DFT results

At the r2SCAN+rVV10 level, Ba6PS4 (Cmcm) shows a Ba 5d contribution to N(EF) in states per eV per Ba atom of 0.29, a P 3p contribution to N(EF) in states per eV per P atom of 0.061 and a S 3p contribution to N(EF) in states per eV per S atom of 0.017. At the DFT-r2SCAN level, V2Pd2C (R-3m) shows a V 3d contribution to N(EF) in states per eV per V atom of 1.65, a Pd 4d contribution to N(EF) in states per eV per Pd atom of 0.61 and a C 2p contribution to N(EF) in states per eV per C atom of 0.055. According to DFT-r2SCAN, WAl6Ge (Pm-3) has a W 5d contribution to N(EF) in states per eV per W atom of 0.55, an Al 3p contribution to N(EF) in states per eV per Al atom of 0.17, a Ge 4s contribution to N(EF) in states per eV per Ge atom of 0.004 and a Ge 4p contribution to N(EF) in states per eV per Ge atom of 0.58. At the DFT-r2SCAN level, TiRhPd2 (P4/mmm) shows a Ti 3d contribution to N(EF) in states per eV per Ti atom of 0.41, a Rh 4d contribution to N(EF) in states per eV per Rh atom of 1.21 and a Pd 4d contribution to N(EF) in states per eV per Pd atom of 0.72. At the DFT-r2SCAN level, Hf4MnNiP2 (Pm) shows a Hf 5d contribution to N(EF) in states per eV per Hf atom of 0.50, a Mn 3d contribution to N(EF) in states per eV per Mn atom of 0.46, a Ni 3d contribution to N(EF) in states per eV per Ni atom of 0.26 and a P 3p contribution to N(EF) in states per eV per P atom of 0.081. At the DFT-r2SCAN level, Ti2V3Si4 (P21/c) shows a Ti 3d contribution to N(EF) in states per eV per Ti atom of 0.58, a V 3d contribution to N(EF) in states per eV per V atom of 0.81 and a Si 3p contribution to N(EF) in states per eV per Si atom of 0.059. According to DFT-r2SCAN, Hf2Ta2C3 (C2/m) has a Hf 5d contribution to N(EF) in states per eV per Hf atom of 0.43, a Ta 5d contribution to N(EF) in states per eV per Ta atom of 0.36 and a C 2p contribution to N(EF) in states per eV per C atom of 0.085. At the DFT-r2SCAN level, VMn2Pd6 (Fmmm) shows a V 3d contribution to N(EF) in states per eV per V atom of 0.63, a Mn 3d contribution to N(EF) in states per eV per Mn atom of 0.17 and a Pd 4d contribution to N(EF) in states per eV per Pd atom of 0.22. According to DFT-r2SCAN, Rh2TaGe (I4/mmm) has a Rh 4d contribution to N(EF) in states per eV per Rh atom of 0.54, a Ta 5d contribution to N(EF) in states per eV per Ta atom of 0.62, a Ge 4s contribution to N(EF) in states per eV per Ge atom of 0.041 and a Ge 4p contribution to N(EF) in states per eV per Ge atom of 0.23. According to r2SCAN+rVV10, BaSnSb (P4/nmm) has a Ba 5d contribution to N(EF) in states per eV per Ba atom of 0.22, a Sn 5s contribution to N(EF) in states per eV per Sn atom of 0.053, a Sn 5p contribution to N(EF) in states per eV per Sn atom of 0.46, a Sb 5s contribution to N(EF) in states per eV per Sb atom of 0.004 and a Sb 5p contribution to N(EF) in states per eV per Sb atom of 0.52. According to DFT-r2SCAN, Y2MnIr4P3 (P-4m2) has an Y 4d contribution to N(EF) in states per eV per Y atom of 0.55, a Mn 3d contribution to N(EF) in states per eV per Mn atom of 0.53, an Ir 5d contribution to N(EF) in states per eV per Ir atom of 0.23 and a P 3p contribution to N(EF) in states per eV per P atom of 0.16. According to DFT-r2SCAN, Sc5IrAu2 (Pbam) has a Sc 3d contribution to N(EF) in states per eV per Sc atom of 0.85, an Ir 5d contribution to N(EF) in states per eV per Ir atom of 0.11 and an Au 5d contribution to N(EF) in states per eV per Au atom of 0.085.